When the gas-phase ligand exchange SiH2I2 + AlH3 → SiH3I + AlH2I is calculated with transition-state theory with Eckart tunneling on r²SCAN-D4//ωB97X-D3(BJ) (remark: not checked against measurements; overstated, as the saddle lies below the reactants), the log10 of the rate constant in cm³ molecule⁻¹ s⁻¹ (100 °C, high-pressure limit) is -12.2, the log10 of the rate constant in cm³ molecule⁻¹ s⁻¹ (200 °C, high-pressure limit) is -12.5, the log10 of the rate constant in cm³ molecule⁻¹ s⁻¹ (300 °C, high-pressure limit) is -12.6 and the log10 of the rate constant in cm³ molecule⁻¹ s⁻¹ (400 °C, high-pressure limit) is -12.7.